{"compound": "monoclinic La4IrSeS2", "space_group": "No. 10", "system": "+2.4% uniaxial strain along [001]", "method": "r2SCAN", "longest La–neighbour distance in the first coordination sphere [angstrom]": 3.134, "average transverse strain [%]": -0.665}
{"compound": "orthorhombic La4Ir3Zn", "space_group": "No. 25", "system": "+1.5% uniaxial strain along [100]", "method": "r2SCAN", "longest La–neighbour distance in the first coordination sphere [angstrom]": 3.397, "average transverse strain [%]": -0.555}
{"compound": "orthorhombic Mg2La3Sn", "space_group": "No. 65", "system": "+1.2% uniaxial strain along [010]", "method": "r2SCAN", "longest La–neighbour distance in the first coordination sphere [angstrom]": 3.981, "average transverse strain [%]": -0.321}
{"compound": "monoclinic NaLa2TaO6", "space_group": "No. 14", "system": "+1.6% biaxial strain in the (100) plane", "method": "r2SCAN", "longest La–neighbour distance in the first coordination sphere [angstrom]": 2.874, "perpendicular strain ε_⊥ along the (100) normal [%]": -1.116}
{"compound": "monoclinic La2Mo2C3", "space_group": "No. 12", "system": "+3% biaxial strain in the (100) plane", "method": "r2SCAN", "longest La–neighbour distance in the first coordination sphere [angstrom]": 2.822, "perpendicular strain ε_⊥ along the (100) normal [%]": -2.753}
{"compound": "orthorhombic La3Ni2Sn7", "space_group": "No. 65", "system": "-2.4% uniaxial strain along [010]", "method": "r2SCAN", "longest La–neighbour distance in the first coordination sphere [angstrom]": 3.645, "average transverse strain [%]": 0.624}
{"compound": "LaScO2Se", "space_group": "Cmcm", "system": "+3.6% uniaxial strain along [100]", "method": "HSE06", "longest La–neighbour distance in the first coordination sphere [angstrom]": 2.417, "average transverse strain [%]": -0.823}
{"compound": "monoclinic LaAg5Se4", "space_group": "No. 12", "system": "+0.8% biaxial strain in the (100) plane", "method": "r2SCAN", "longest La–neighbour distance in the first coordination sphere [angstrom]": 3.083, "perpendicular strain ε_⊥ along the (100) normal [%]": -0.837}
{"compound": "orthorhombic La2NiSb", "space_group": "No. 62", "method": "r2SCAN", "longest La–neighbour distance in the first coordination sphere [angstrom]": 2.999}